Computed values

Formula & Symmetry & System & Theory & Result \\
\hline
α-nickel(II) molybdate & No. 12 & substitutional Cr on the Ni site (Cr_{Ni}) (site 2 of 2), site fraction 1/4 & PBEsol+SOC & total spin moment per cell 7.992 μB; maximum atom-resolved spin moment 2.574 μB; maximum absolute site-resolved orbital moment m_orb 0.139 μB \\
Ni₂YZn₄ & No. 136 & (001) surface plane, 10.1 Å thick & optPBE-vdW & calculated band gap 0.00 eV \\